Computed values

Compound; Symmetry; Method; Result
GdNiSn; Pnma; r2SCAN; resistivity–mean free path product along the worst axis 36.2 ×10⁻¹⁶ Ω m²
Mg6AgGa; I4/mmm; r2SCAN; "volume-specific absorption cross-section σ_abs/V of a small sphere in H₂O (400–700 nm) 5.6 μm²/μm³; volume-specific absorption cross-section σ_abs/V of a small sphere in H₂O (700–1350 nm) 1.8 μm²/μm³"
RhTe6Cl3; R-3c; r2SCAN+rVV10; "Pugh's ductility index (B/G) 3.11; longitudinal sound velocity vL 2.52 km s⁻¹; transverse speed of sound 1.19 km s⁻¹; mean sound velocity vm 1.34 km s⁻¹; Debye characteristic temperature 130 K; glass limit of κ_lat 0.29 W/m-K"
NiCu3Au2; Cmmm; r2SCAN; "average Bader volume of Ni 11.8 Å3; average Bader volume of Cu 11.0 Å3; average Bader volume of Au 17.6 Å3"